According to RPA+ on r2SCAN's orbitals, diffusion of interstitial magnesium in Si (+2 charge state) has a migration energy for three-dimensional diffusion of 1.05 eV.
According to r2SCAN+rVV10, CrTeS4 (P2/m, #10) has a monolayer work function of 5.79 eV, a monolayer total magnetic moment of 2.03 μB per formula unit, a layer thickness z_max − z_min from atomic coordinates of 2.89 angstrom, a bulk interlayer spacing of 5.69 angstrom and a d_min (interlayer, atom to atom) of 3.47 angstrom.
At the r2SCAN+rVV10 with HSE06 band edges level, AgCuCdSnSe4 (I-4) (remark: only lower bounds) shows a p-type Fermi-level pinning energy relative to the valence band maximum of 0.24 eV and an EC − EF at the n-type dopability limit of -0.02 eV.
According to r2SCAN meta-GGA, the CuBe2GaSe4(110) surface (I-42m, #121) (outermost layer CuGaSe2, subsurface Be2Se2, from the bulk band edges) has an E_vac − E_CBM of 3.3 eV.
According to DD-RSH-CAM, Cl vacancy in Hg2PBrCl (C2/m) has a transition level (-1/+1) above Ev of 2.11 eV and a transition level (-1/+1) below Ec of 0.41 eV.
At the r2SCAN+rVV10 with HSE06 band edges level, N on S's site in Mg4Te3S (Pmn21) (remark: further charges may be stable) shows an acceptor level (-1/0) above Ev of 0.77 eV and an acceptor level (-1/0) below Ec of 2.57 eV.
According to r2SCAN+rVV10, MnSeS (R3m) has a theoretical Eg (monolayer) of 0.35 eV and a theoretical monolayer direct band gap of 0.55 eV.
At the r2SCAN+rVV10 level, the (110) surface of AgHg2AlTe4 (I-42m) (ending in half a plane of Hg over Te) shows a mean in-plane tensile surface stress of 0.3 N/m.
At the HSE06 hybrid DFT level, the Zn4SeS3(10-116) surface (R3m, #160) (outermost layer Zn4SeS3, subsurface Zn4SeS3, from the bulk band edges) shows an E_vac − E_CBM of 3.6 eV.
At the r2SCAN meta-GGA level, a vacancy of O next to interstitial H in Cu2O (Pn-3m) (remark: the host may rearrange around H_i(-1)) shows an E_bind (energy cost of separating the pair) for (V(O)-H(i))^{-1} formed from V(O)^{0} + H(i)^{-1} of 0.46 eV.
At the r2SCAN+rVV10 level, a neutral phosphorus-site vacancy (V(P)) in AuPS4 (P-1, #2) (P-rich) (remark: ends as S on P's site beside a vacancy of S) shows a defect formation enthalpy ΔHf of 3.0 eV.
At the r2SCAN+rVV10 with HSE06 band edges level, oxygen on the bismuth site (O(Bi)) in BaMg2Bi2 (P-3m1, #164) shows an E_ZPL (electron capture, initial charge +1) of 0.60 eV, a Franck-Condon shift dFC for capture of an electron by a center of charge +1 of 0.18 eV, an average vibrational quantum for electron capture by a centre of charge +1 of 28 meV, a Huang–Rhys factor (lower bound) for electron capture in the +1 charge state of 6.6, a classical activation energy for non-radiative electron capture by a centre of charge +1 of 0.24 eV and a luminescence band maximum for radiative capture of an electron by the defect with charge +1 of 0.42 eV.